Relaxed structures from a DFT study of the aqueous equilibrium [Bi(H3SiO4)(H2O)7]²⁺ + H3SiO4⁻ ⇌ [Bi(H3SiO4)2(H2O)3]⁺ + 4 H2O; ligand, in any protonation state: silicate

They can include metastable forms and fragments. Learned potentials proposed many of the starting structures.

A dissolved species (1 Bi, 14 H, 12 O and 2 Si atoms, charge +1, singlet), relaxed in B3LYP-D4 in a continuum of water:
29
pbc="F F F"
Bi -0.464 -1.237 -0.66
O -1.13 0.797 -0.98
Si -0.459 2.22 -1.307
O 0.869 2.068 -2.255
O 0.091 3.033 0.027
O -1.553 3.251 -1.976
O 1.307 -0.494 0.339
Si 1.777 0.318 1.638
O 3.148 -0.276 2.32
O 0.496 0.204 2.699
O 2.17 1.881 1.373
O -3.083 -1.736 -0.99
O 0.266 -3.402 0.783
O 1.143 -0.677 -2.654
O -1.558 -0.893 1.449
H 1.096 1.148 -2.512
H -0.563 3.374 0.657
H -2.119 2.914 -2.687
H 3.166 -1.214 2.558
H 0.505 0.71 3.526
H 1.48 2.406 0.903
H -3.265 -2.041 -1.894
H -3.601 -0.92 -0.895
H 0.574 -3.132 1.664
H -0.475 -4.005 0.955
H 2.031 -1.041 -2.497
H 0.859 -1.041 -3.51
H -1.812 -1.739 1.854
H -0.895 -0.476 2.069

A dissolved species (1 Bi, 12 H, 11 O and 2 Si atoms, charge +1, singlet), relaxed in B3LYP-D4 in a continuum of water:
26
pbc="F F F"
Bi -1.587 -1.041 -0.103
O 0.066 -1.892 0.998
Si 1.663 -1.876 0.806
O 2.413 -0.517 1.309
O 2.421 -3.036 1.689
O 1.901 -2.145 -0.819
O -0.272 0.459 -0.84
Si 0.192 1.957 -0.523
O 1.041 2.661 -1.735
O -1.172 2.824 -0.192
O 1.229 1.899 0.756
O -1.644 0.269 1.969
O -0.515 -2.153 -2.041
O -3.281 1.025 -0.381
H 0.441 -2.237 -1.79
H -2.703 1.821 -0.359
H 2.002 0.356 1.112
H -2.525 0.607 2.204
H 0.582 2.883 -2.56
H 2.189 -3.96 1.515
H 1.759 2.675 0.991
H -1.136 3.789 -0.112
H 2.794 -2.082 -1.192
H -1.339 -0.249 2.734
H -3.68 1.021 -1.266
H -0.838 -3.061 -2.171

A dissolved species (1 Bi, 16 H, 13 O and 2 Si atoms, charge +1, singlet), relaxed in B3LYP-D4 in a continuum of water:
32
pbc="F F F"
Bi -0.399 -0.884 0.652
O 1.471 0.209 0.473
Si 2.326 0.796 -0.746
O 3.01 -0.51 -1.499
O 3.446 1.902 -0.296
O 1.417 1.656 -1.827
O -1.431 1.028 0.802
Si -1.779 2.306 -0.096
O -2.464 1.688 -1.485
O -0.507 3.264 -0.488
O -2.79 3.367 0.644
O -2.679 -1.582 1.963
O 1.257 -2.761 1.789
O 1.281 -2.603 -0.953
O -0.679 -0.321 -1.84
O -0.049 -0.342 3.017
H 3.546 -0.373 -2.295
H 4.064 1.673 0.414
H 0.743 1.107 -2.272
H -2.691 2.303 -2.198
H 0.224 2.833 -0.982
H -3.613 3.025 1.022
H -3.462 -1.381 1.426
H -2.726 -2.54 2.117
H 0.768 -3.483 2.215
H 1.481 -3.092 0.895
H 1.958 -1.989 -1.315
H 0.882 -3.043 -1.718
H -1.461 0.273 -1.951
H -0.827 -1.103 -2.395
H 0.569 -0.977 3.42
H -0.884 -0.445 3.508

A dissolved species (1 Bi, 10 H, 10 O and 2 Si atoms, charge +1, singlet), relaxed in B3LYP-D4 in a continuum of water:
23
pbc="F F F"
Bi 2.074 -0.791 -0.613
O -1.026 0.611 -2.081
Si -0.362 1.682 -1.01
O 1.09 1.089 -0.669
O -0.364 3.202 -1.61
O -1.205 1.754 0.4
O 1.77 -0.811 1.524
Si 0.535 -0.678 2.55
O -0.613 -1.705 1.91
O 0.94 -1.089 4.082
O -0.09 0.818 2.729
O 1.25 -0.692 -3.053
O 0.044 -1.954 -0.633
H -1.89 0.787 -2.483
H -0.031 3.36 -2.507
H -2.05 2.228 0.452
H -1.51 -1.715 2.276
H 1.425 -1.915 4.227
H -0.511 1.221 1.935
H 0.34 -0.323 -3.012
H 1.16 -1.57 -3.459
H -0.363 -1.952 0.284
H -0.612 -1.557 -1.238

A dissolved species with 12 outer waters (1 Bi, 36 H, 23 O and 2 Si atoms, charge +1, singlet), relaxed in B3LYP-D4 in a continuum of water:
62
pbc="F F F"
Bi -1.655 -0.172 0.159
O -0.299 -1.577 1.093
Si 1.246 -1.953 0.817
O 2.349 -0.888 1.376
O 1.634 -3.327 1.631
O 1.447 -2.178 -0.819
O 0.054 0.787 -0.639
Si 1.045 2.024 -0.363
O 2.086 2.13 -1.631
O 0.114 3.36 -0.162
O 2.043 1.78 0.915
O -1.264 0.999 2.163
O -1.029 -1.492 -1.893
O -2.491 2.367 -0.195
H -0.096 -1.742 -1.689
H -1.65 2.879 -0.188
H 2.252 0.076 1.188
H -2.052 1.524 2.46
H 1.652 2.18 -2.529
H 1.156 -4.166 1.387
H 1.775 2.017 1.85
H 0.502 4.187 0.228
H 2.111 -1.593 -1.282
H -0.853 0.523 2.933
H -2.802 2.366 -1.138
H -1.505 -2.363 -2
O -1.991 -3.973 -2.204
H -2.505 -4.308 -1.453
H -1.084 -4.346 -2.083
O 1.183 -2.561 4.281
H 1.351 -2.938 3.386
H 0.561 -3.176 4.698
O -3.427 2.584 2.373
H -4.274 2.138 2.525
H -3.316 2.605 1.394
O 0.414 -5.574 0.806
H 0.446 -5.368 -0.159
H -0.529 -5.617 1.026
O -3.262 2.126 -2.77
H -2.572 1.547 -3.177
H -3.254 2.94 -3.296
O 0.093 -0.051 4.225
H 0.484 -0.965 4.215
H -0.323 0.045 5.095
O 1.519 2.227 3.471
H 0.892 2.947 3.64
H 1.061 1.414 3.788
O 0.645 -4.646 -1.771
H 1.23 -5.067 -2.419
H 1.053 -3.775 -1.55
O -1.307 0.466 -3.782
H -1.549 0.057 -4.626
H -1.186 -0.284 -3.147
O 0.849 2.161 -4
H 0.073 1.551 -3.933
H 0.472 3.029 -4.208
O 3.16 -0.495 -2.004
H 3.237 -0.632 -2.961
H 2.838 0.429 -1.905
O 1.213 5.548 0.941
H 0.645 5.958 1.614
H 1.387 6.258 0.303

A dissolved species with 12 outer waters (1 Bi, 38 H, 24 O and 2 Si atoms, charge +1, singlet), relaxed in B3LYP-D4 in a continuum of water:
65
pbc="F F F"
Bi -0.411 -1.32 -0.324
O -0.979 0.725 -0.618
Si -0.429 2.09 -1.24
O 0.708 1.814 -2.401
O 0.298 3.056 -0.115
O -1.699 2.935 -1.869
O 1.439 -0.534 0.403
Si 2.074 0.365 1.566
O 3.44 -0.353 2.121
O 0.985 0.53 2.794
O 2.527 1.86 1.034
O -3.198 -1.014 -0.619
O 1.004 -3.484 0.511
O 0.984 -0.953 -2.401
O -1.062 -1 2.006
H 0.888 0.858 -2.558
H -0.299 3.196 0.66
H -2.432 2.332 -2.166
H 3.649 -1.199 1.657
H 0.739 1.441 3.127
H 1.802 2.39 0.624
H -3.75 -1.825 -0.519
H -3.381 -0.454 0.165
H 1.96 -3.244 0.545
H 0.913 -4.189 -0.174
H 1.959 -1.11 -2.224
H 0.745 -1.487 -3.175
H -0.959 -1.902 2.429
H -0.363 -0.419 2.42
O -3.178 0.717 1.665
H -2.491 0.075 1.958
H -3.878 0.669 2.335
O 0.264 2.959 3.589
H -0.511 3.142 3.006
H -0.079 2.995 4.494
O -3.51 1.013 -2.564
H -3.449 0.277 -1.912
H -4.452 1.234 -2.613
O 0.699 -5.34 -1.482
H 0.492 -6.24 -1.184
H -0.048 -5.095 -2.052
O 3.575 -1.193 -1.806
H 4.157 -1.476 -2.527
H 3.852 -0.257 -1.584
O 4.259 1.326 -1.15
H 3.729 1.563 -0.358
H 3.928 1.944 -1.845
O -1.751 3.166 1.77
H -2.26 3.81 1.223
H -2.257 2.322 1.727
O 3.074 3.087 -2.925
H 2.18 2.688 -2.798
H 3.265 2.987 -3.869
O 3.656 -2.618 0.545
H 4.393 -3.247 0.565
H 3.708 -2.166 -0.335
O -2.874 4.784 -0.152
H -3.836 4.751 -0.264
H -2.515 4.176 -0.84
O -0.568 -3.501 2.751
H -0.058 -3.625 3.566
H 0.08 -3.611 2.013
O -4.613 -3.368 -0.436
H -5.563 -3.286 -0.617
H -4.569 -3.768 0.448

A dissolved species with 12 outer waters (1 Bi, 42 H, 26 O and 2 Si atoms, charge +1, singlet), relaxed in B3LYP-D4 in a continuum of water:
71
pbc="F F F"
Bi -0.088 -0.899 -0.579
O -1.22 0.951 -0.481
Si -0.9 2.467 -0.023
O 0.591 3.045 -0.355
O -0.996 2.588 1.622
O -2.044 3.367 -0.797
O 1.338 0.078 0.694
Si 1.77 0.169 2.229
O 3.4 0.183 2.403
O 1.116 -1.142 3.011
O 1.234 1.555 2.948
O -3.382 -2.393 -1.219
O 1.051 -3.704 1.669
O 1.155 0.162 -2.265
O -1.283 -1.289 1.743
H 0.81 3.24 -1.295
H -1.711 2.034 2.023
H -1.75 4.19 -1.27
H 3.863 -0.329 1.697
H 1.173 -1.191 4.008
H 0.445 1.975 2.526
H -2.832 -2.908 -0.591
H -3.605 -1.563 -0.74
H 1.071 -2.875 2.192
H 0.114 -3.816 1.408
H 2.104 0.387 -2.024
H 1.156 -0.411 -3.071
H -1.879 -0.558 2.036
H -0.533 -1.305 2.383
O -1.681 -0.972 -2.839
H -2.074 -0.071 -2.925
H -2.363 -1.538 -2.398
O 2.047 -2.553 -0.587
H 1.761 -3.116 0.177
H 1.974 -3.1 -1.41
O 4.259 -1.168 0.151
H 5.073 -1.685 0.054
H 3.515 -1.763 -0.131
O 1.778 -3.788 -2.995
H 1.298 -3.082 -3.491
H 1.187 -4.556 -3.008
O 0.55 -1.641 -4.193
H -0.369 -1.479 -3.86
H 0.522 -1.516 -5.153
O -3.775 0.159 -0.108
H -2.869 0.486 -0.354
H -4.394 0.674 -0.647
O 1.036 1.591 5.704
H 1.063 1.664 4.72
H 0.161 1.921 5.959
O 1.28 -1.134 5.675
H 1.142 -0.163 5.821
H 0.527 -1.568 6.104
O -1.752 -3.747 0.762
H -1.752 -2.895 1.26
H -2.303 -4.353 1.28
O -2.795 1.592 -3.031
H -2.543 2.187 -2.294
H -2.61 2.098 -3.836
O -2.926 0.803 2.391
H -3.496 0.651 1.599
H -3.512 0.809 3.163
O 3.637 0.825 -1.633
H 3.952 0.154 -0.978
H 3.593 1.658 -1.138
O -1.05 5.426 -2.239
H -1.621 5.704 -2.972
H -0.328 4.906 -2.656
O 1.004 3.673 -2.991
H 1.88 3.984 -3.27
H 0.809 2.914 -3.563

A dissolved species (1 Bi, 17 H, 11 O and 1 Si atoms, charge +2, singlet), relaxed in B3LYP-D4 in a continuum of water:
30
pbc="F F F"
Bi 0.357 -0.301 -0.691
O 0.63 1.058 1.014
Si -0.299 1.494 2.236
O 0.346 2.602 3.255
O -1.657 2.193 1.603
O -0.69 0.103 3.05
O -0.567 -0.527 -3.222
O -0.946 -1.697 0.979
O 0.743 -2.884 -1.51
O 2.054 -1.563 0.724
O 0.536 1.969 -1.824
O 2.688 0.061 -1.59
O -1.975 0.71 -0.698
H 0.088 2.651 -1.297
H -2.658 0.026 -0.602
H -1.434 -0.102 -3.318
H -0.065 -3.41 -1.394
H -0.957 -1.208 1.837
H -1.268 0.145 3.828
H 2.016 -2.489 0.427
H 2.83 1.003 -1.788
H 1.086 2.345 3.825
H -2.367 2.499 2.188
H -2.077 1.299 0.087
H 1.787 -1.58 1.658
H 0.949 -2.952 -2.456
H -0.724 -1.464 -3.424
H 3.359 -0.175 -0.927
H -1.877 -1.784 0.719
H 0.091 1.978 -2.688

A dissolved species (1 Bi, 15 H, 10 O and 1 Si atoms, charge +2, singlet), relaxed in B3LYP-D4 in a continuum of water:
27
pbc="F F F"
Bi -0.496 -0.147 0.921
O -0.006 -0.881 -1.046
Si 0.978 -0.383 -2.213
O 0.423 1.109 -2.655
O 2.522 -0.136 -1.682
O 1.085 -1.432 -3.46
O -2.858 0.069 0.068
O -0.785 1.97 -0.353
O 1.801 0.83 0.856
O 1.224 -1.836 1.704
O -0.489 1.962 2.642
O -1.564 -2.46 1.03
H 0.916 1.641 -3.297
H 3.128 -0.892 -1.629
H 0.276 -1.814 -3.834
H -3.088 1.002 -0.079
H -3.532 -0.279 0.675
H -0.369 1.885 -1.245
H -0.327 2.702 0.092
H 1.769 1.801 0.827
H 2.284 0.556 0.042
H 0.827 -2.547 2.234
H 1.914 -1.443 2.265
H -1.389 2.187 2.928
H -0.016 1.75 3.463
H -1.872 -2.74 0.151
H -2.356 -2.475 1.593

A dissolved species (1 Bi, 13 H, 9 O and 1 Si atoms, charge +2, singlet), relaxed in B3LYP-D4 in a continuum of water:
24
pbc="F F F"
Bi 1.267 0.395 -0.584
O -0.656 0.559 0.283
Si -1.829 -0.471 0.67
O -2.24 -1.263 -0.715
O -1.174 -1.504 1.78
O -3.186 0.238 1.232
O 1.443 -1.605 0.93
O 1.067 2.872 -0.406
O 0.241 -1.46 -1.908
O 0.131 1.29 -2.614
O 2.073 1.052 1.705
H 0.655 -2.318 -1.715
H 2.499 0.302 2.154
H 0.313 0.777 -3.42
H 1.934 3.313 -0.409
H 0.569 -1.767 1.36
H -2.934 -1.94 -0.711
H -1.703 -2.227 2.151
H -3.186 0.636 2.117
H 0.393 2.204 -2.815
H 0.647 3.134 0.432
H 1.654 -2.42 0.446
H -0.709 -1.561 -1.659
H 2.732 1.766 1.697

A dissolved species (1 Bi, 17 H, 11 O and 1 Si atoms, charge +2, singlet), relaxed in B3LYP-D4 in a continuum of water:
30
pbc="F F F"
Bi -0.361 -0.826 -0.038
O 0.066 0.845 1.337
Si 0.676 2.293 1.051
O 1.03 3.196 2.368
O 2.033 2.035 0.126
O -0.46 3.133 0.2
O -2.323 -2.031 -1.424
O -2.338 -1.027 1.501
O 0.695 -2.918 -1.404
O -1.981 0.995 -0.816
O 2.192 -0.84 0.321
O 0.202 -2.488 1.755
O 0.794 0.448 -1.94
H 0.155 0.96 -2.464
H -1.953 -2.486 -2.198
H 2.651 -1.294 -0.404
H 2.672 2.749 -0.022
H -3.131 -1.3 1.008
H -1.59 1.874 -0.611
H -0.27 4.018 -0.146
H -0.37 -2.381 2.534
H 1.382 -2.619 -2.022
H 1.731 2.902 2.969
H -2.122 0.988 -1.777
H -2.968 -1.403 -1.787
H 1.157 -3.519 -0.797
H 1.397 1.11 -1.544
H 1.111 -2.35 2.073
H 2.483 0.093 0.274
H -2.559 -0.158 1.879
